Simulation summary

NaCl-type thorium monosulfide
functional: r²SCAN
ρ_calc: 9.36 g cm⁻³
signed distance to the hull of all other phases (positive above): -126 meV per atom
cohesive energy per atom: 6.49 eV/atom
density of states at the Fermi energy: 0.63 per eV per atom
observed: density = 9.5 g/cm³ (cubic, 293 K), cohesive energy = 6.55 eV per atom (heat of atomization)

CrMn₂O₆Sb [R3, no. 146], temperature: 300
functional: r2SCAN+U
remark: without scattering by spins
largest principal value of the r2SCAN+U BTE lattice thermal conductivity tensor at 300 K: 10.61 W m⁻¹ K⁻¹
directionally averaged isotopically pure lattice thermal conductivity κ_lat at 300 K from the Boltzmann transport equation with r²SCAN+U: 9.39 W m⁻¹ K⁻¹
r2SCAN+U phonon thermal conductivity in the a direction at 300 K from Boltzmann transport theory: 10.61 W m⁻¹ K⁻¹
b-axis κ_L at 300 K from the phonon BTE with r2SCAN+U: 10.61 W m⁻¹ K⁻¹
c-axis lattice thermal conductivity at 300 K from the Boltzmann transport equation with r2SCAN+U: 6.89 W m⁻¹ K⁻¹

Cu2CdSiTe3S [Cm]
functional: r²SCAN
volume: 25.5 Å3/atom

Ca₂H₆MnO₆ [P2₁/c, no. 14]
functional: r2SCAN+U
theoretical min. direct gap: 2.75 eV

SrCu2O3 [Cmmm]
functional: r2SCAN+U
Λ_50 (r2SCAN+U phonon BTE, 300 K): 18.8 nm
relative weight of four-phonon processes in the scattering of heat-conducting phonons at 300 K (r2SCAN+U Boltzmann transport): 6.5 %

zircon-type CrO₄Tm, element: Cr
functional: PBEsol+U+V (U and V by linear response)
remark: 4f moments left out
highest PBEsol+U+V on-site magnetic moment: 0.85 μ_B

calcium monophosphide [Fm-3m, no. 225]
functional: r²SCAN
ρ_calc: 2.35 g cm⁻³
signed distance to the hull of all other phases (positive above): 463 meV per atom
cohesive energy per atom: 3.57 eV/atom
density of states at the Fermi energy: 1.05 per eV per atom

zircon-type tantalum borate, gap: own, wavelength: 450, height: 90
functional: r2SCAN+rVV10, with independent particles
maximum refractive index over all polarization directions at a wavelength of 450 nm: 2.34

GeScTb [I4/mmm, no. 139], (001) facet
functional: PBEsol
WF: 2.61 eV

In6TeO12 [R-3]
functional: strained cells' stresses (r2SCAN)
longitudinal elastic stiffness given to AMSET: 258 GPa

BaSrCe2O6 [P21/m]
functional: HSE06, with r2SCAN's spin-orbit correction
theoretical energy gap of the photodiode's absorbing layer: 3.95 eV

CInSc₂ MAX phase
functional: r²SCAN
ρ_calc: 4.85 g cm⁻³
signed distance to the hull of all other phases (positive above): 4 meV per atom
cohesive energy per atom: 5.19 eV/atom
density of states at the Fermi energy: 0.26 per eV per atom